compound & space group & functional & result \\
\hline
SbP$_{3}$O$_{9}$ & Cc & HSE06 & computed E$_{g}$ (direct) 6.12 eV; computed E$_{g}$^SOC 5.97 eV \\
barium iron fluoride BaFeF$_{4}$ & Cmc2$_{1}$ & r2SCAN+U & computed E$_{g}$ (direct) 3.35 eV; computed E$_{g}$^SOC 3.35 eV \\
ZrSnTe4 & Cmc21 & HSE06 & computed E$_{g}$ (direct) 0.56 eV \\
In3SbS6 & P21/m & HSE06 & computed E$_{g}$ (direct) 2.31 eV \\
ScSCl & Pmmn & HSE06 & computed E$_{g}$ (direct) 3.11 eV \\
scandium gallium nitride ScGaN$_{2}$ & Pmc2$_{1}$ & HSE06 & computed E$_{g}$ (direct) 3.73 eV; computed E$_{g}$^SOC 3.65 eV \\
ScCrOTe$_{2}$ & P-1 & HSE06 & computed E$_{g}$ (direct) 0.92 eV \\
Al$_{2}$AsP & P-4m2 & HSE06 & computed E$_{g}$ (direct) 2.11 eV; computed E$_{g}$^SOC 1.82 eV \\